Simulation summary

bare amorphous InGaZnO4, surface Ga atom (bonded to 4 O, and to N of the adsorbate; 1.8 Å below the adsorbate-free surface's top heavy atom) beside intact adsorbed Ti(NMe2)4, coverage 0.86 per nm² by r2SCAN ΔSCF on r2SCAN+rVV10 geometries (remark: its lab check passed, but had no case like this; one small patch, and a learned potential made the glass; at best metastable, as a reacted form is lower) -> Ga 2p3/2 binding energy shift relative to the substrate peak -0.26 eV, initial-state term of ΔEB(Ga 2p3/2) relative to the substrate line -0.28 eV, final-state contribution to the Ga 2p3/2 core-level shift relative to the substrate peak 0.02 eV
gaseous WEtCl5⁻, doublet, anion of: pentachloro(ethyl)tungsten by ωB97X-D3(BJ) -> ZPVE 1.932 eV